Simulation summary

Crystal & Space group & Theory & Result \\
\hline
Zn$_{2}$OSe & No. 122 & r2SCAN meta-GGA & formation energy from the elements -1.14 eV/atom \\
Cd8Zn3IrTe12 & P1 & r2SCAN+rVV10 & site magnetic moment (max.) 0.51 μB; magnetization 0.02 T \\
Ag$_{2}$HgGeSe$_{2}$S$_{2}$ & No. 5 & HSE06 hybrid DFT & calculated lowest direct bandgap 1.08 eV \\
Ga4As3P & P-43m & r2SCAN+rVV10 & formation energy from the elements -0.45 eV/atom \\
PbGe$_{3}$Se$_{4}$ & No. 6 & r2SCAN+rVV10 & calculated lowest direct bandgap 1.13 eV \\
ZrMoSb4 & Cm & r2SCAN meta-GGA & formation energy from the elements -0.30 eV/atom \\
AgCuCdSiTe$_{4}$ (101) & No. 82 & r2SCAN+rVV10 & surface energy γ 0.45 J/m2 \\
Y8CrNi8Bi7 & F-43m & r2SCAN meta-GGA & formation energy from the elements -0.60 eV/atom \\
Sr8Al7 & P213 & r2SCAN meta-GGA & crystal density 2.85 g/cm^3; E$_{compound}$ − E$_{competing}$ phases -10 meV/atom; cohesive energy E$_{c}$ 2.88 eV/atom; DOS at E$_{F}$ 0.18 per eV per atom \\
SnSi$_{31}$O$_{64}$ & No. 5 & r2SCAN meta-GGA & formation energy from the elements -2.96 eV/atom \\
Sn2Sb2Se5 & P-3m1 & r2SCAN+rVV10 & crystal density 5.96 g/cm^3; E$_{compound}$ − E$_{competing}$ phases 29 meV/atom; cohesive energy E$_{c}$ 3.22 eV/atom \\
MgPt$_{15}$Si$_{8}$ & No. 119 & r2SCAN meta-GGA & B$_{0}$ 207 GPa \\